Simulation summary

| compound | symmetry | theory | minimum plasma energy ħω_p over all directions [eV] | maximum plasma frequency over all directions [eV] | root-mean-square band velocity at EF [10⁵ m/s] | resistivity–mean free path product [10⁻¹⁶ Ω m²] | resistivity times electron mean free path along the axis where the product is smallest [10⁻¹⁶ Ω m²] | spin polarization P of the electric current (P < 0 for minority spin) [%] |
|---|---|---|---|---|---|---|---|---|
| La2PBr2 | P-3m1 | r2SCAN | 0.48 | 3.53 | 5.55 | 32.9 | 22.1 | 0.0 |